DFT results

chalcostibite CuSbS2 (Pnma), +1.6% biaxial strain in the (001) plane, other dimensions held; PBE; ⟨dNN⟩: 2.366 angstrom; shortest center-to-vertex distance in the S coordination polyhedron: 2.316 angstrom; largest S–ligand distance in the first coordination shell: 2.634 angstrom